Computed values

Crystal & Space group & Functional & E$_{form}$ [eV/atom] \\
\hline
Zn$_2$CdO$_3$ & Immm & GGA-PBEsol & -0.74 \\
WP & I41md & optB88-vdW & -0.32 \\